Simulation summary

Sr2PdGa4Ge3 in P-4m2 by r²SCAN -> hyperbolic bandwidth 0.00 eV, mean interband ε″ (800–2500 nm) 35
Ba$_3$Zn$_{11}$ in #71 by r²SCAN -> hyperbolic bandwidth 0.00 eV, mean interband ε″ (800–2500 nm) 46
Ni$_5$GeP in #123 by r²SCAN -> hyperbolic bandwidth 0.00 eV, mean interband ε″ (800–2500 nm) 45
Er$_6$Ni$_2$Sn in #71 by r²SCAN -> hyperbolic bandwidth 0.00 eV, mean interband ε″ (800–2500 nm) 39
Sc$_5$RuAl$_2$ in #55 by r²SCAN -> hyperbolic bandwidth 0.00 eV, mean interband ε″ (800–2500 nm) 36
MgNi$_4$As$_2$ in #136 by r²SCAN -> hyperbolic bandwidth 0.00 eV, mean interband ε″ (800–2500 nm) 50
Cu$_2$AuAl$_2$ in #12 by r²SCAN -> hyperbolic bandwidth 0.00 eV, mean interband ε″ (800–2500 nm) 42
Mg$_4$IrPdIn$_2$ in #187 by r²SCAN -> hyperbolic bandwidth 0.00 eV, mean interband ε″ (800–2500 nm) 22
SrPt3Si in C2/m by r²SCAN -> hyperbolic bandwidth 0.00 eV, mean interband ε″ (800–2500 nm) 36
NiZr$_6$N$_4$ in #63 by r²SCAN -> hyperbolic bandwidth 0.00 eV, mean interband ε″ (800–2500 nm) 40
Sc$_4$Ir$_3$Pd in #123 by r²SCAN -> hyperbolic bandwidth 0.00 eV, mean interband ε″ (800–2500 nm) 42
Sc$_2$RhPt in #123 by r²SCAN -> hyperbolic bandwidth 0.00 eV, mean interband ε″ (800–2500 nm) 28
YbSn in #123 by r²SCAN -> hyperbolic bandwidth 0.00 eV, mean interband ε″ (800–2500 nm) 39
Ca5Pt4Au in P4/mmm by r²SCAN -> hyperbolic bandwidth 0.00 eV, mean interband ε″ (800–2500 nm) 39
Ca$_2$ScRh$_7$P$_3$ in #119 by r²SCAN -> hyperbolic bandwidth 0.00 eV, mean interband ε″ (800–2500 nm) 43
SrAg$_2$As$_2$ in #139 by r²SCAN -> hyperbolic bandwidth 0.00 eV, mean interband ε″ (800–2500 nm) 15
Ba$_2$Au$_3$Ga$_4$Ge in #115 by r²SCAN -> hyperbolic bandwidth 0.00 eV, mean interband ε″ (800–2500 nm) 46
Ag$_7$Al$_3$ in #12 by r²SCAN -> hyperbolic bandwidth 0.00 eV, mean interband ε″ (800–2500 nm) 22
La$_2$Pd$_3$AuGe$_4$ in #115 by r²SCAN -> hyperbolic bandwidth 0.00 eV, mean interband ε″ (800–2500 nm) 27
Sc$_5$Ni$_2$RhIn$_2$ in #127 by r²SCAN -> hyperbolic bandwidth 0.00 eV, mean interband ε″ (800–2500 nm) 43
BaAg$_2$Al$_3$ in #191 by r²SCAN -> hyperbolic bandwidth 0.00 eV, mean interband ε″ (800–2500 nm) 28
SrMg$_4$Pt$_2$ in #136 by r²SCAN -> hyperbolic bandwidth 0.00 eV, mean interband ε″ (800–2500 nm) 33
SrPdAgSn$_2$ in #119 by r²SCAN -> hyperbolic bandwidth 0.00 eV, mean interband ε″ (800–2500 nm) 14
Ag$_3$Zn$_2$Ga$_3$ in #2 by r²SCAN -> hyperbolic bandwidth 0.00 eV, mean interband ε″ (800–2500 nm) 44
VRu$_3$ in #25 by r²SCAN -> hyperbolic bandwidth 0.00 eV, mean interband ε″ (800–2500 nm) 88
SrRhGe in #129 by r2SCAN+rVV10 -> hyperbolic bandwidth 0.00 eV, mean interband ε″ (800–2500 nm) 19
SrCa$_8$Rh$_2$ in #12 by r²SCAN -> hyperbolic bandwidth 0.00 eV, mean interband ε″ (800–2500 nm) 30
SrNiCuSi in #187 by r²SCAN -> hyperbolic bandwidth 0.47 eV, mean interband ε″ (800–2500 nm) 18
MgPtAl3 in Pnma by r²SCAN -> hyperbolic bandwidth 0.00 eV, mean interband ε″ (800–2500 nm) 58
Sr2PdAuP2 in P-6m2 by r²SCAN -> hyperbolic bandwidth 0.36 eV, mean interband ε″ (800–2500 nm) 9.5
SrCa$_6$Mg$_6$ in #71 by r²SCAN -> hyperbolic bandwidth 0.00 eV, mean interband ε″ (800–2500 nm) 23
La$_3$Mg$_2$Pt$_3$In in #38 by r²SCAN -> hyperbolic bandwidth 0.00 eV, mean interband ε″ (800–2500 nm) 38